Y2RhB10 (space group Pbam) by r2SCAN => R(450 nm) 38 %, R(550 nm) 40 %, R(633 nm) 39 %, R(650 nm) 39 %
Y6Cu5Zn (space group Cmmm) by r2SCAN => R(450 nm) 36 %, R(550 nm) 38 %, R(633 nm) 45 %, R(650 nm) 49 %
Sc$_2$CuAuC (space group #123) by r2SCAN => R(450 nm) 47 %, R(550 nm) 51 %, R(633 nm) 48 %, R(650 nm) 48 %
LaYCuSi$_3$ (space group #69) by r2SCAN => R(450 nm) 45 %, R(550 nm) 45 %, R(633 nm) 56 %, R(650 nm) 57 %
CaCu$_6$Al$_5$ (space group #70) by r2SCAN => R(450 nm) 60 %, R(550 nm) 63 %, R(633 nm) 62 %, R(650 nm) 62 %
Hf2Pt9Ag (space group P4/mmm) by r2SCAN => R(450 nm) 61 %, R(550 nm) 62 %, R(633 nm) 60 %, R(650 nm) 59 %
Ir$_2$PtZn$_6$ (space group #191) by r2SCAN => R(450 nm) 45 %, R(550 nm) 53 %, R(633 nm) 54 %, R(650 nm) 55 %
Nb$_4$Ru$_4$Ir (space group #139) by r2SCAN => R(450 nm) 60 %, R(550 nm) 59 %, R(633 nm) 60 %, R(650 nm) 61 %
CuAuZn$_6$ (space group #2) by r2SCAN => R(450 nm) 67 %, R(550 nm) 64 %, R(633 nm) 65 %, R(650 nm) 66 %
Ti$_4$RhPd$_3$ (space group #123) by r2SCAN => R(450 nm) 47 %, R(550 nm) 49 %, R(633 nm) 55 %, R(650 nm) 57 %
Ca$_2$Ir$_5$InSi$_2$ (space group #127) by r2SCAN => R(450 nm) 46 %, R(550 nm) 59 %, R(633 nm) 60 %, R(650 nm) 61 %
Ca2MgPd3Al4 (space group P-4m2) by r2SCAN => R(450 nm) 62 %, R(550 nm) 77 %, R(633 nm) 82 %, R(650 nm) 82 %
BaRhZn$_3$ (space group #74) by r2SCAN => R(450 nm) 37 %, R(550 nm) 44 %, R(633 nm) 42 %, R(650 nm) 42 %
Y$_6$AuSe$_5$ (space group #12) by r2SCAN => R(450 nm) 25 %, R(550 nm) 40 %, R(633 nm) 49 %, R(650 nm) 50 %
BiSb (space group #44) by r2SCAN+rVV10 => R(450 nm) 82 %, R(550 nm) 80 %, R(633 nm) 78 %, R(650 nm) 77 %
Mg$_5$IrPd$_4$ (space group #123) by r2SCAN => R(450 nm) 55 %, R(550 nm) 60 %, R(633 nm) 67 %, R(650 nm) 69 %
Ca$_2$Pd$_4$AlSi$_3$ (space group #115) by r2SCAN => R(450 nm) 57 %, R(550 nm) 61 %, R(633 nm) 67 %, R(650 nm) 67 %
BaSr$_2$Pt$_7$B$_2$ (space group #166) by r2SCAN => R(450 nm) 48 %, R(550 nm) 51 %, R(633 nm) 58 %, R(650 nm) 60 %
Lu$_2$Ta$_2$O$_7$ (space group #227) by r2SCAN => R(450 nm) 8 %, R(550 nm) 6 %, R(633 nm) 21 %, R(650 nm) 20 %
La2Cu2Ag3 (space group C2/m) by r2SCAN => R(450 nm) 49 %, R(550 nm) 57 %, R(633 nm) 58 %, R(650 nm) 59 %
Y4ScIr5 (space group P4/mmm) by r2SCAN => R(450 nm) 30 %, R(550 nm) 53 %, R(633 nm) 67 %, R(650 nm) 68 %
Y$_4$AuPTe$_2$ (space group #10) by r2SCAN+rVV10 => R(450 nm) 32 %, R(550 nm) 24 %, R(633 nm) 22 %, R(650 nm) 23 %
K$_2$AgCl$_3$F (space group #71) by r2SCAN+rVV10 => R(450 nm) 4 %, R(550 nm) 9 %, R(633 nm) 20 %, R(650 nm) 24 %
Ag$_3$TeSe$_2$ (space group #11) by r2SCAN+rVV10 => R(450 nm) 33 %, R(550 nm) 31 %, R(633 nm) 28 %, R(650 nm) 28 %
Zr$_3$Pd$_2$Zn (space group #123) by r2SCAN => R(450 nm) 44 %, R(550 nm) 57 %, R(633 nm) 62 %, R(650 nm) 63 %
LaAl$_2$Ge$_2$ (space group #139) by r2SCAN => R(450 nm) 63 %, R(550 nm) 57 %, R(633 nm) 53 %, R(650 nm) 53 %
NbMo$_2$Si$_6$ (space group #21) by r2SCAN => R(450 nm) 51 %, R(550 nm) 53 %, R(633 nm) 52 %, R(650 nm) 52 %
ScMgRh2 (space group Fm-3m) by r2SCAN => R(450 nm) 45 %, R(550 nm) 52 %, R(633 nm) 52 %, R(650 nm) 57 %
LaNiSn (space group #12) by r2SCAN => R(450 nm) 43 %, R(550 nm) 47 %, R(633 nm) 46 %, R(650 nm) 46 %
Sr$_2$Ag$_3$In$_4$Ge (space group #115) by r2SCAN => R(450 nm) 52 %, R(550 nm) 56 %, R(633 nm) 64 %, R(650 nm) 64 %
HfNb$_2$Ir (space group #216) by r2SCAN => R(450 nm) 63 %, R(550 nm) 60 %, R(633 nm) 59 %, R(650 nm) 60 %
VFeRu (space group P-3m1) by r2SCAN => R(450 nm) 59 %, R(550 nm) 59 %, R(633 nm) 57 %, R(650 nm) 57 %